Simulation summary

- (001)-oriented monoclinic CoPd$_{2}$ surface (C2/m, No. 12), slab thickness = 5.9 Å: PBEsol electronic DOS in a window of about ±0.2 eV centered on the Fermi energy 0.998 states/eV per atom, DOS spin polarization near E$_{F}$ -69.65 %, highest spin moment of any atom 2.086 μ_B